rev-vdW-DF2 run on SnPt₂SSe₅ (space group P3m1), ε_biax = +2% in the (0001) plane finished: calculated electronic band gap = 0.0 eV